Calculated properties

| crystal | space group | theory | density [g/cm³] | mean distance to the nearest neighbour [Å] | lattice constant a [Å] | lattice constant b [Å] | lattice constant c [Å] |
|---|---|---|---|---|---|---|---|
| CsRbMgI4 | Cmcm | HSE06 hybrid DFT | 3.880 | 3.170 | 8.307 | 18.61 | 8.309 |